Task: estimate the r2SCAN+rVV10 result for CuAlS2 (110)/BeSe (110).
Answer: separation work 1.44 J m-2, smallest cross-interface atomic separation 2.06 Å and dipole-induced potential shift at the interface 0.0715 eV

Task: estimate the r2SCAN+rVV10 result for Im-3m W(110) on Pmc21 AlGaN2(110) [wurtzite (10-10)], fit 3 (remark: this method failed a lab check: work of separation).
Answer: separation work 3.22 J m-2

Task: estimate the r2SCAN+rVV10 result for LaInO3 (001)/cubic SrZrO3 (110).
Answer: separation work 2.96 J m-2, smallest cross-interface atomic separation 2.10 Å and dipole-induced potential shift at the interface -0.115 eV

Task: estimate the r2SCAN+rVV10 result for Fm-3m NbN(100) on Fm-3m ZrN(100).
Answer: separation work 3.94 J m-2, smallest cross-interface atomic separation 2.19 Å and contact potential difference V_CPD 0.912 eV

Q: What does r2SCAN+rVV10 give for Th (111)/TiN (100)?
A: The separation work is 2.19 J m-2, the smallest cross-interface atomic separation is 2.52 Å and the contact potential difference V_CPD is 0.818 eV.

Task: estimate the r2SCAN+rVV10 result for hexagonal BN (0001)/cubic ZnS (110).
Answer: separation work 0.256 J m-2, smallest cross-interface atomic separation 3.30 Å and dipole-induced potential shift at the interface -0.214 eV

Task: estimate the r2SCAN+rVV10 result for Sr2Ru3O10 (100)/LaGa2 (10-11).
Answer: separation work 3.28 J m-2, smallest cross-interface atomic separation 1.83 Å and contact potential difference V_CPD 0.483 eV

Q: What does r2SCAN+rVV10 give for P-3m1 MgCl2(0001) on P42/nmc HfO2(101)?
A: The separation work is 0.343 J m-2, the smallest cross-interface atomic separation is 3.21 Å and the dipole-induced potential shift at the interface is -0.635 eV.

Task: estimate the r2SCAN+rVV10 result for HgF2 (100)/SnF4 (001).
Answer: separation work 0.648 J m-2, smallest cross-interface atomic separation 2.66 Å and dipole-induced potential shift at the interface -0.201 eV

Task: estimate the r2SCAN+rVV10 result for Mg2SiO4 (010)/InGaZnO4 (11-20).
Answer: separation work 1.41 J m-2, smallest cross-interface atomic separation 1.87 Å and dipole-induced potential shift at the interface -0.204 eV

Q: What does r2SCAN+rVV10 give for ZnCl2 (110)/PbBr2 (101)?
A: The separation work is 0.348 J m-2, the smallest cross-interface atomic separation is 2.39 Å and the dipole-induced potential shift at the interface is 0.820 eV.

Q: What does r2SCAN+rVV10 give for CaF2 (110)/rhombohedral BaTiO3 (11-20)?
A: The separation work is 1.04 J m-2, the smallest cross-interface atomic separation is 2.23 Å and the dipole-induced potential shift at the interface is -1.00 eV.

Q: What does r2SCAN+rVV10 give for AgScO2 (0001)/MoSe2 (0001)?
A: The separation work is 0.871 J m-2, the smallest cross-interface atomic separation is 2.47 Å and the dipole-induced potential shift at the interface is -0.197 eV.

Task: estimate the r2SCAN+rVV10 result for Ni (001) on MgWO4 (010) (remark: this method failed a lab check: a work of adhesion's change between two substrates).
Answer: ideal work of separation (W_sep) 1.01 J m-2, metal–substrate work of adhesion W_a (not exceeding 2σ_metal) 1.01 J m-2 and θ_c 131 °

Task: estimate the r2SCAN+rVV10 result for TaON (100)/ScTaO4 (010).
Answer: separation work 1.80 J m-2, smallest cross-interface atomic separation 2.05 Å and dipole-induced potential shift at the interface 1.43 eV

Q: What does r2SCAN+rVV10 give for c-BN (110)/Nb2O5 (100)?
A: The separation work is 1.10 J m-2, the smallest cross-interface atomic separation is 1.47 Å and the dipole-induced potential shift at the interface is 0.934 eV.

Task: estimate the r2SCAN+rVV10 result for La2O2S (0001)/LiRhO2 (10-14).
Answer: separation work 1.37 J m-2, smallest cross-interface atomic separation 1.97 Å and dipole-induced potential shift at the interface -0.488 eV

Q: What does r2SCAN+rVV10 give for P42/mnm RuO2(101) on P63/mmc V2AlC(0001)?
A: The separation work is 5.14 J m-2, the smallest cross-interface atomic separation is 1.77 Å and the contact potential difference V_CPD is 0.425 eV.

Q: What does r2SCAN+rVV10 give for I4/mmm Gd2BiO2(101) on Pna21 ZnSiN2(010) (remark: this method failed a lab check: work of separation)?
A: The separation work is 1.86 J m-2.

Q: What does r2SCAN+rVV10 give for Cu3Al (100)/MgF2 (100) (remark: this method failed a lab check: work of separation)?
A: The separation work is 0.373 J m-2.

Q: What does r2SCAN+rVV10 give for Fm-3m NbC(100) on F-43m GaN(100) (remark: this method failed a lab check: work of separation)?
A: The separation work is 3.06 J m-2.

Task: estimate the r2SCAN+rVV10 result for I41/amd TiO2(101) on Fd-3m La2Hf2O7(110).
Answer: separation work 1.15 J m-2, smallest cross-interface atomic separation 1.86 Å and dipole-induced potential shift at the interface 1.66 eV

Task: estimate the r2SCAN+rVV10 result for TaB2 (0001)/ThN (111), fit 3.
Answer: separation work 4.24 J m-2, smallest cross-interface atomic separation 2.55 Å and contact potential difference V_CPD 2.55 eV

Task: estimate the r2SCAN+rVV10 result for Fm-3m Na2Se(110) on R-3m Ba3As2O8(01-12), fit 2.
Answer: separation work 0.614 J m-2, smallest cross-interface atomic separation 2.27 Å and dipole-induced potential shift at the interface 0.963 eV